Computed values

GGA-PBEsol run on ordered YMn2Sn0.5Si1.5 [Amm2] finished: volume = 16.3 Å³/atom